DFT results

Crystal & Symmetry & Case & Method & Remark & Result \\
\hline
wurtzite gallium nitride & - & substitutional Pt on the Ga site (Pt_Ga), charge -1, spin 1, about C3v symmetry, nucleus: Ga with 4 N at 1.93 to 1.95 Å, 6.38 Å from the atom with the most spin, mean of 6 alike & DD-PBE0 on HSE06 geometries & the sign means little, as η is near 1 & quadrupole coupling eQVzz/h of ⁶⁹Ga 3.41 MHz \\
amorphous In-Ga-Zn-O (In:Ga:Zn = 2:3:1) & - & In atom (bonded to 5 O at 2.05 to 2.52 Å), defect-free, quenched sample 8 & HSE06 on r²SCAN geometries & such values missed their lab check, which had only other elements; a learned potential made the glass & quadrupole coupling C_Q of ¹¹⁵In 216 MHz \\
2×1-reconstructed Si(100) surface with each dimer atom capped by a single hydrogen atom & - & reaction Si-H* + SiH3Me → Si-SiH2Me* + H2 (ligand exchange on a hydrogen-ended surface), 1.18 nm² cell & transition-state theory on r²SCAN+rVV10 & not checked against measurements; a lower path may exist & log10 of the rate of crossing the barrier in s⁻¹ (from the gas at 1 Torr, per free site, 100 °C) -27.4; log10 of the rate of crossing the barrier in s⁻¹ (from the gas at 1 Torr, per free site, 200 °C) -21.2; log10 of the rate of crossing the barrier in s⁻¹ (from the gas at 1 Torr, per free site, 300 °C) -17.0; log10 of the rate of crossing the barrier in s⁻¹ (from the gas at 1 Torr, per free site, 400 °C) -14.1; log10 of the rate constant of crossing the barrier in s⁻¹ (from the adsorbed state, 100 °C) -20.3; log10 of the rate constant of crossing the barrier in s⁻¹ (from the adsorbed state, 200 °C) -13.6 \\
orthorhombic hafnium oxide & Pca21, #29 & complex formed by substitutional Sr on the Hf site and substitutional F on the O site (Sr_Hf–F_O), in its lowest form at each charge & HSE & not checked against measurements & relaxation volume (charge -1, Fermi level at the valence band top) 13.3 Å³; relaxation volume (charge -1, Fermi level at the conduction band bottom) 11.9 Å³; slope of the formation energy with tensile biaxial strain in the (001) plane (charge -1, Fermi level at the valence band top) -233 meV/%; slope of the formation energy with tensile strain under uniaxial stress along [100] (charge -1, Fermi level at the valence band top) -56 meV/% \\
ZnSnO3 (amorphous) & - & reaction Sn-O + HF → Sn-F + H-O of one molecule with one Sn-O bond, lowest found in a search over such bonds & rev-vdW-DF2 on r²SCAN+rVV10 geometries & the same calculation in r2SCAN+rVV10 missed its lab check on reaction energies; a learned potential made the glass; the search is unsure in glasses with a metal; the attacked bond doesn't fully break & reaction energy (from the free gas and the empty glass, negative if favourable) -0.70 eV \\
germanium-I & - & substitutional Au dopant (Au_Ge), at the measured lattice, charge -2, spin 1/2, about Cs symmetry, nucleus: Ge with 4 Ge at 2.45 to 2.46 Å, 2.45 Å from the atom with the most spin, mean of 2 alike & r²SCAN on HSE06 geometries & sensitive to the k-mesh & net spin on the atom (in its Voronoi cell) 0.028 electrons \\
H at an interstitial site in amorphous In-Si oxide (In:Si = 14:1 at. ratio) & - & mean over sites & HSE & a learned potential made the glass; not checked against measurements; the RPA puts such levels lower in energy & transition level below conduction band (+1/-1, counting only the hydride at -1) -1.43 eV \\
the reaction CH4* → CH3* + H* on Si-terminated NbSi2(10-12) precovered with 7.8 CH3 per nm² & - & 1.53 nm² cell & harmonic transition-state theory on RPBE//rev-vdW-DF2 & the surface itself rearranges; the layer rearranges into a higher form than its reference, and a lower one may exist; may include a further rebuilding of the surface & log10 of the backward rate constant in s⁻¹ (300 °C, per site at unit coverages) 5.8 \\